Computed values

According to HSE06, mercury incorporated on the aluminum sublattice (HgAl) in trigonal NbWAlC (No. 164) (sublattice concentration 1/8) has a DOS near E_F (about ±0.4 eV) of 0.319 states/eV per atom. At the OFR2 level, tetragonal CaLaPd5As2 (No. 123) shows a DOS near E_F (about ±0.4 eV) of 0.334 states/eV per atom. According to HSEsol, gold incorporated on the silver sublattice (AuAg) in tetragonal Ba3MgAg2 (No. 123) (sublattice concentration 1/8) has a DOS near E_F (about ±0.4 eV) of 0.771 states/eV per atom. According to r2SCAN, a neutral copper-on-germanium antisite defect (CuGe) in monoclinic Cu2GeSTe2 (No. 8) (calculated in a cell of 30 atoms) has a DOS near E_F (about ±0.4 eV) of 0.432 states/eV per atom. At the r2SCAN level, titanium incorporated on the hafnium sublattice (TiHf) in trigonal Hf2CrB6 (No. 162) (sublattice concentration 1/6) shows a DOS near E_F (about ±0.4 eV) of 0.203 states/eV per atom, a spin polarisation near the Fermi level of 54.20 %, a total magnetic moment per cell of 6.577 μ_B and a highest spin magnetic moment among all atomic sites of 2.352 μ_B. According to PBEsol, monoclinic Sn6Se5 (No. 12) has a DOS near E_F (about ±0.4 eV) of 0.345 states/eV per atom. According to PBEsol, nitrogen incorporated on the carbon sublattice (NC) (next to 6 Hf) in rhombohedral Hf2Ti3Al2C3 (No. 160) (sublattice concentration 1/12) has a DOS near E_F (about ±0.4 eV) of 0.333 states/eV per atom. At the r2SCAN-L level, a titanium substitutional (TiCr) (14-fold site) in A15 chromium metal (sublattice concentration 1/32) shows a DOS near E_F (about ±0.4 eV) of 0.811 states/eV per atom. At the HSE06+D3(BJ) level, trigonal ordered TiMoS2.5Se1.5 (No. 156) shows a DOS near E_F (about ±0.4 eV) of 0.112 states/eV per atom. According to HSE06, orthorhombic lanthanum titanium trioxide (No. 62) has a DOS near E_F (about ±0.4 eV) of 0.300 states/eV per atom. At the BEEF-vdW level, carbon incorporated on the phosphorus sublattice (CP) in cubic BaIrP (No. 198) (sublattice concentration 1/16) shows a DOS near E_F (about ±0.4 eV) of 0.358 states/eV per atom. At the PBEsol level, a neutral vacant scandium site (VSc) in orthorhombic YSc2Cu (No. 63) (calculated in a cell of 32 atoms) shows a DOS near E_F (about ±0.4 eV) of 1.234 states/eV per atom.